Calculated properties

With r2SCAN, we obtain for FeNiTi2O6 (space group R3) an onset of strong absorption (10 per μm) of 2.696 eV, a reflectance at 589 nm of 18.28 %, a refractive index at 589 nm of 2.491, an extinction coefficient at 589 nm of 0.080, a refractive index at 193 nm of 2.102 and an extinction coefficient at 193 nm of 1.460.

With HSE12, we obtain for oxygen (space group I4/mmm) a computed band gap of 0.0 eV.